Calculated properties

| Formula | Symmetry | System | Functional | Remark | Result |
|---|---|---|---|---|---|
| Fe2Co | P-3m1 | - | PBEsol | - | a 3.958 Å; unit cell dimension c 2.437 Å; density ρ 8.570 g/cm^3; average distance from each atom to its closest neighbor 2.422 Å; mean interatomic distance between cobalt and its 8 nearest neighbouring atoms 2.426 Å |
| RhAl6Ge2 | P-62m | (10-10) surface, 17.5 Å film | r2SCAN+SOC | - | work function 3.87 eV |
| Zn₂ZrF₈ | C2/m | - | WC | - | calculated smallest direct gap 5.216 eV |
| MgSc₂SnO₆ | - | (10-10) film, about 9 Å thick, orientation given in the ordered crystal's axes, with aluminum in place of the outermost scandium | PBEsol | - | CBM depth below vacuum 4.94 eV |
| (110)-oriented Sc₃Ir₂Ga₄ surface | C2/m | 7.8-Å-thick slab | SOGGA | - | work function 4.21 eV |
| stannite Cu₂CdSnS₄ | - | substitutional Hg impurity at the Cu site (Hg_Cu), sublattice concentration 1/8 | SevenNet-0 (machine-learned potential) | - | energy of substitution 0.64 eV |
| MoNiAs | P-62m | substitutional Ge impurity at the As site (Ge_As) (3-fold site), sublattice concentration 1/9 | PBEsol | - | energy of substitution -0.12 eV |
| (010)-oriented CaNi₂In₂ surface | C2/m | 11.9-Å-thick slab | HSE06 | doubtful: it includes the strain energy of another functional's geometry | surface energy 1.01 J m⁻² |
| Nb₂CoNi₃ | P6₃/mmc | - | HISS | - | density of states within about 0.4 eV of the Fermi energy 0.413 states/eV per atom; spin polarisation near the Fermi level 1.06 %; max. atomic spin moment ms 2.042 μB |
| FePd9Ag2 | P4/mmm | In substituting for Ag, 1 in 4 | r²SCAN | - | density of states within about 0.4 eV of the Fermi energy 0.802 states/eV per atom; spin polarisation near the Fermi level -23.40 %; net spin magnetic moment per cell 10.42 μB; max. atomic spin moment ms 3.592 μB |
| CsFeMo2O8 | P-3 | neutral Fe-on-Mo antisite, 36-atom cell, from the pure elements | AM05 | not the ground state; doubtful: it includes the strain energy of another functional's geometry | defect formation energy 4.84 eV |
| CrRh₂ | Cmcm | - | r2SCAN-L | - | calculated band gap 0.00 eV |
| Cd5Se3Te2 | I-4m2 | (100) surface, 8.8 Å film | r²SCAN | - | IP 5.68 eV |
| Fe₄Co₅Al₃ | Imm2 | - | HSE06 | - | total magnetic moment per atom 1.50 Bohr magnetons per atom |
| NaGeP | P63mc | (11-20) surface, 7.2 Å film | HSE06 | - | CBM depth below vacuum 2.90 eV |
| Y₃RhZn₂ | P4/mmm | - | MS1 | - | density of states within about 0.4 eV of the Fermi energy 0.661 states/eV per atom |